First-principles data

Ge$_3$Li$_2$Sr$_2$ (Cmcm) / DFT (r2SCAN) / states at the Fermi level per eV per atom of its element (Sr 4d) 0.37 / states at the Fermi level per eV per atom of its element (Ge 4s) 0.014 / states at the Fermi level per eV per atom of its element (Ge 4p) 0.61
CrTe$_2$Tl (P-3m1) / r2SCAN+rVV10 / elastic constant (C11) 72.8 GPa / elastic constant (C12) 30.3 GPa / elastic constant (C13) 29.6 GPa / elastic constant (C33) 72.5 GPa / elastic constant (C44) 25.7 GPa / elastic constant (C14) -5.8 GPa
Ca3BrCl5 (Cmmm) / r2SCAN + spin-orbit coupling / valence spin splitting 0.00 meV / valence spin splitting coefficient α 0.00 eV Å / conduction spin splitting 0.00 meV / conduction spin splitting coefficient α 0.00 eV Å
Rb$_2$KZnBr$_5$ (I4/mcm) / hybrid DFT (HSE06) / calculated least direct gap 4.92 eV / calculated band gap with spin-orbit coupling 4.74 eV
Co$_3$MgMnO$_8$ (C2) / r2SCAN+U / gap slope with pressure 10.7 meV/GPa / calculated gap slope with log volume -1.07 eV / calculated least direct gap slope with log volume -1.07 eV / log moment slope with log volume 0.57 / hydrostatic bulk modulus 100 GPa
Ba4IrGa3 (Pmm2), 193Ir Mössbauer spectrum / DFT (r2SCAN) / isomer shift against Ir metal (Ir) 1.34 mm/s
Tutton salt Rb$_2$Zn(SeO$_4$)$_2$·6H$_2$O / hybrid DFT (HSE06) / calculated least direct gap 6.08 eV / calculated band gap with spin-orbit coupling 6.04 eV
F$_7$NaNi$_2$Rb$_2$ (I4/mmm) / r2SCAN+U / magnetic moment 0.00 μB/atom
nickel(II) sulfide (P4$_2$/mnm) / DFT (r2SCAN) / mean Bader charge (Ni) 0.55 e / mean Bader charge (S) -0.55 e
LaMg$_2$Ru (Cmcm) / DFT (r2SCAN) / mean Bader basin volume (La) 26.5 Å³ / mean Bader basin volume (Mg) 11.6 Å³ / mean Bader basin volume (Ru) 43.5 Å³
Cs$_3$MoSe$_3$ (C2/m) / r2SCAN+rVV10 / electron density of states mass 4.3 m_e / effective density of conduction states at 300 K 2.2e+20 per cm³ / distance to the next conduction band 0.00 eV / hole mass 2.9 m_e / hole density of states mass 4.4 m_e / effective density of valence states at 300 K 2.3e+20 per cm³
PSeY (Pnma) / DFT (r2SCAN) / volume 21.3 Å³/atom
Ce$_3$N$_{11}$Si$_6$ (P4bm) / DFT (r2SCAN) / electron effective mass 20.00 m_e
Br$_6$KSmSr (P-31c) / r2SCAN+rVV10 / nearest neighbours (Sm–Br) 2.86 Å / nearest neighbours (Sr–Br) 3.03 Å / nearest neighbours (K–Br) 3.25 Å
K4HoAc3S8 (R-3m) / r2SCAN+rVV10 / distance to the next valence band 0.00 eV
Nb$_2$TaW (P4/mmm) / DFT (r2SCAN) / field gradient Vzz (Ta) -0.37 ×10²¹ V/m² / field gradient's asymmetry (Ta) 0.00 / quadrupole coupling size (Ta) 28.0 MHz / highest NQR line (Ta) 6.00 MHz / field gradient Vzz (Nb) 3.20 ×10²¹ V/m² / field gradient's asymmetry (Nb) 0.92
Ba3Au2Al4 (C2/m) / DFT (r2SCAN) / reflectance (450 nm) 43 % / reflectance (550 nm) 50 % / reflectance (633 nm) 52 % / reflectance (650 nm) 52 %
kröhnkite-type Na$_2$Cd(SO$_4$)$_2$·2H$_2$O / DFT (r2SCAN) / field gradient Vzz (S) -1.21 ×10²¹ V/m² / field gradient's asymmetry (S) 0.55 / quadrupole coupling size (S) 2.04 MHz / highest NQR line (S) 1.07 MHz
Ag$_3$ScSn$_4$Sr$_2$ (P-4m2) / DFT (r2SCAN) / field gradient Vzz (Sr) 2.39 ×10²¹ V/m² / field gradient's asymmetry (Sr) 0.58 / quadrupole coupling size (Sr) 17.6 MHz / highest NQR line (Sr) 2.86 MHz / field gradient Vzz (Sc) -1.10 ×10²¹ V/m² / field gradient's asymmetry (Sc) 0.00
lanthanum tungsten nitride (Pmc2$_1$) / r2SCAN shifted to the HSE06 gap / refractive index at 589 nm (along a) 4.06 / refractive index at 589 nm (along b) 3.64 / refractive index at 589 nm (along c) 3.31
O$_6$SbSr$_3$ (R-3) / DFT (r2SCAN) / electrons per atom (filled shells, Sb 5s) 0.7 / band centre from the Fermi level (filled shells, Sb 5s) -6.84 eV / electrons per atom (filled shells, Sb 5p) 1.0 / band centre from the Fermi level (filled shells, Sb 5p) -3.66 eV / electrons per atom (filled shells, O 2p) 5.1 / band centre from the Fermi level (filled shells, O 2p) -1.47 eV
La3InCrS7 (P1) / r2SCAN shifted to the HSE06 gap / refractive index at long wavelengths 2.44 / electronic permittivity 5.97 / refractive index at 589 nm 2.60 / birefringence at long wavelengths 0.057 / birefringence at 589 nm 0.114 / onset of direct absorption at 1 per μm 2.23 eV
CaPt$_3$Si$_2$ (C2/m) / DFT (r2SCAN) / elastic constant (C44) 75.9 GPa / elastic constant (C55) 55.3 GPa / elastic constant (C66) 71.2 GPa / elastic constant (C15) 9.9 GPa / elastic constant (C25) -4.6 GPa / elastic constant (C35) -18.8 GPa
V2Pd3 (I4/mmm) / DFT (r2SCAN) / states at the Fermi level 1.06 per eV per atom
Br$_2$Cs$_2$I$_2$Pd (Pmm2) / DFT (r2SCAN) / r2SCAN gap without the coupling 1.40 eV
F$_2$Gd$_2$MgNa$_2$O$_{12}$Si$_4$ (P2$_1$/c) / DFT (r2SCAN) / electrons per atom (filled shells, O 2p) 5.1 / band centre from the valence band top (filled shells, O 2p) -2.31 eV / electrons per atom (filled shells, F 2p) 5.7 / band centre from the valence band top (filled shells, F 2p) -3.33 eV
Sr2Cu2S3 (C2/m) / r2SCAN shifted to the HSE06 gap / refractive index at long wavelengths 2.38 / electronic permittivity 5.66 / refractive index at 589 nm 2.59 / birefringence at long wavelengths 0.178 / birefringence at 589 nm 0.248 / onset of direct absorption at 1 per μm 2.38 eV
RbO2 (Immm) / DFT (r2SCAN) / gap slope with pressure -56.9 meV/GPa / calculated gap slope with log volume 1.32 eV / calculated least direct gap slope with log volume 0.46 eV / log moment slope with log volume 0.04 / hydrostatic bulk modulus 23.3 GPa
Ni$_{12}$Sb$_3$V (P4/mmm) / r2SCAN + spin-orbit coupling / orbital moments (spins along c, V) -0.003 μB / orbital moments (spins along a, V) -0.001 μB
CeK$_3$S$_6$Tb$_2$ (C2/m) / r2SCAN+rVV10 shifted to the HSE06 gap (remark: 4f levels left out) / onset of direct absorption at 1 per μm 3.12 eV / calculated onset above band gap 0.20 eV / onset of direct absorption at 10 per μm 5.45 eV / direct absorption at 589 nm 0.00 per μm / efficiency of an ideal solar cell 0.5 μm thick by direct absorption 2.9 %
Ga$_2$Pt$_4$U$_3$ (C2/m) / DFT (r2SCAN) / electrons per atom (filled shells, Ga 4s) 1.1 / band centre from the Fermi level (filled shells, Ga 4s) -6.84 eV / electrons per atom (filled shells, Ga 4p) 2.0 / band centre from the Fermi level (filled shells, Ga 4p) -3.12 eV
Nb2V3Ga (R-3m) / DFT (r2SCAN) / plasma frequency 3.83 eV / rms Fermi velocity 2.95 ×10⁵ m/s / resistivity times mean free path 10.5 ×10⁻¹⁶ Ω m² / lowest plasma frequency 3.82 eV / highest plasma frequency 3.84 eV / resistivity times mean free path along best axis 10.1 ×10⁻¹⁶ Ω m²